DFT results

interstitial C near the interface of SiO2 on 4H-SiC(1-100), 0.9 Å into the 4H-SiC from interface 1, bonded to 3 C at charge +2, bonded to 3 C + 1 Si at charge -2 by hybrid DFT (HSE06) (remark: one site in one model; includes a wider rearrangement of the stack; the defect moves or rebonds away from this site; this method missed its lab check) => optical transition level for charge 0 → -1 above EV of 4H-SiC 3.44 eV, E_rel (q: 0 → -1, after the vertical transition) 0.50 eV, optical transition level for charge -1 → 0 above EV of 4H-SiC 2.40 eV, E_rel (q: -1 → 0, after the vertical transition) 0.54 eV, mass-weighted distortion ΔQ (0/-1) 1.5 amu^½ Å